## HgAg2GeS4(010) surface (space group Pc, no. 7)
DD-RSH-CAM, as a correction to r2SCAN+rVV10 results
IP (DD-RSH-CAM): 6.63 eV
EA (DD-RSH-CAM): 4.68 eV

## CaGeO3 perovskite (space group Pnma), (111) surface
DD-RSH-CAM, as a correction to r2SCAN results
remark: from the mean of two faces 0.5 eV apart; about 1.1 eV more on a face of like energy
IP (DD-RSH-CAM): 7.76 eV
EA (DD-RSH-CAM): 2.44 eV